Calculated properties

face-centered cubic Pd, Ca_{Pd}, 1 out of 27 by r2SCAN+SOC => density of states within about 0.4 eV of the Fermi level 1.535 states/eV per atom
trigonal Au-Ga-Sn compound Au4Ga3Sn3 [#156] by HISS (remark: doubtful) => density of states within about 0.4 eV of the Fermi level 0.291 states/eV per atom
hexagonal Ti-Rh-Pt-Ga compound Ti2RhPtGa2 [#187], neutral Ga_{Ti}, 36-atom simulation cell, with respect to the elemental phases by r2SCAN meta-GGA => formation energy 1.54 eV
orthorhombic ordered Sr0.5Ca0.5IrIn4 [#25] by PET-MAD-S 1.6 (machine-learned potential) => volume 23.7 Å³ per atom
rhombohedral BiAlO3, Ca_{Bi}, 1 out of 8 by r2SCAN meta-GGA => lattice constant a 5.352 Å, lattice constant c 13.20 Å, mean distance from the doped site to its 6 nearest neighbours 2.461 Å, change in volume per atom -1.590 %
Zr-Ti-Zn compound Zr2TiZn3, (101)-oriented film, ~12 Å thick ({310} of the parent cubic lattice), outermost Zn replaced by Cd by r2SCAN meta-GGA (remark: doubtful: the cells may be in different spin or electronic states, so their differences needn't come from the stated change) => net magnetic moment 0.21 μB per atom
Cd3Se2Te [I-4m2], neutral Cd interstitial, 30-atom cell by r2SCAN meta-GGA => calculated widest gap near the Fermi level 0.707 eV, calculated gap between filled and empty levels 0.241 eV
Sn3PtS7Te [R3m], neutral S-on-Sn antisite, 24-atom cell by r2SCANh+SOC => calculated widest gap near the Fermi level 1.096 eV, calculated gap between filled and empty levels 1.096 eV
monoclinic Ta-Mo compound Ta5Mo3 [#12] by HISS => density of states within about 0.2 eV of the Fermi level 0.637 states/eV per atom
cubic cesium barium iridium hydride CsBaIrH6 [#216], neutral V_{Cs}, 72-atom host supercell by HLE16 => net spin moment of the cell 0.999 μB, largest spin moment on one atom 0.162 μB
triclinic ordered Sn0.4Ge0.2Si0.4 [#1], neutral V_{Si} (site 3 of 4), 30-atom host supercell by r2SCAN meta-GGA => mean outward shift of the defect site's first shell of neighbours -0.323 Å, largest shift of a host atom 0.494 Å
hexagonal Zr-Ag-Cu compound ZrAgCu [#187], neutral V_{Zr}, 36-atom host supercell by HISS => density of states within about 0.4 eV of the Fermi level 0.541 states/eV per atom